compound  symmetry  system  theory  remark  result
Cd5S3Te2  Cm  P substituting for S (site 2 of 3), 1 in 9  HISS  doubtful: the k-mesh, or the interpolation on it, may be too coarse  net spin moment of the cell 0.000 μB
Al₄Mn₃  I4/mmm  Zn on the Mn site (ZnMn) (8-fold site), site fraction 1/15  PET-OMat-S (machine-learned potential)  -  substitution energy 1.4 eV